DFT results

a-InGaZnO4 cooled at a rate of 270 × 10¹² K/s, O atom (bonded to 3 In and 1 Zn; 3.32 Å from the defect) at an O vacancy holding one H (charge +1; as H on metal; the missing O was bonded to 2 In and 2 Ga; nearest metals Ga at 1.8 Å, In at 2.1 Å, Ga at 2.3 Å, In at 2.5 Å and In at 3.6 Å)
functional: LAK on r²SCAN geometries
remark: such values missed their lab check; a learned potential made the glass; the sign means little, as η is near 1
electric quadrupole coupling constant C_Q of the O-17 nucleus: -1.78 MHz